DFT results

Co at the Σ3 (111)[1-10] symmetric tilt grain boundary (coherent twin) in fcc Ir, substituting for Ir, 3.12 solute atoms per nm² by r2SCAN + Landauer transport (remark: this method missed its lab check on pure metals' clean boundaries; what a magnetic solute adds depends strongly on the functional; may not be converged) -> specific resistance of one spin channel alone (spin up) 0.601 fΩ m², specific resistance of one spin channel alone (spin down) 0.398 fΩ m²
amorphous mixed oxide of indium, gallium and zinc in the atomic proportions 2:1:3, Zn atom (bonded to 4 O at 1.92 to 2.18 Å), defect-free quenched configuration #4 by HSE06 on r2SCAN geometries (remark: such values missed their lab check; a learned potential made the glass) -> quadrupole coupling C_Q of ⁶⁷Zn -31.2 MHz
In-Zn-O in the amorphous phase (In:Zn at. ratio 1:3), Zn atom (neighbours O at 1.97, 1.98 and 2.00 Å; H at 1.61 Å; nearest metal Zn at 2.82 Å; 1.61 Å from the defect) at an O vacancy holding one H (charge +1; as H on metal; the missing O was bonded to 1 In and 3 Zn; nearest metals Zn at 1.7 Å, Zn at 2.2 Å, In at 2.2 Å, Zn at 2.5 Å and Zn at 3.2 Å) by DFT (r2SCAN) (remark: not checked against measurements; a learned potential made the glass; without the cell's charged background, about 0.2 eV higher per unit of positive charge; with the core hole its sign may differ) -> initial-state Zn 1s binding-energy shift (relative to its element's mean in the defect-free film) 1.08 eV, initial-state Zn 1s binding-energy shift (relative to the same atom without the defect) 0.72 eV
fluorinated MgO(111) with 13.1 bridging F per nm² and 6.6 adsorbed HF per nm², removal of one surface atom as MgF2(g), surface unit cell of 0.92 nm² by rev-vdW-DF2//r2SCAN+rVV10 (remark: not checked against measurements; a rebuilt layer, which a real surface needn't reach; an upper bound) -> removal energy (at the easiest site found, with any ligands taken from the surface) 4.18 eV